Calculations on the (001) surface of Mn3Sn2 in Pnma (ending in Sn over 2 Mn) with r²SCAN yield a mean in-plane tensile surface stress of 0.6 N/m.
Calculations on the (11-20) surface of Ni2Ge in P63/mmc (ending in Ni2Ge over Ni2Ge) with r²SCAN yield a mean in-plane tensile surface stress of 4.6 N/m.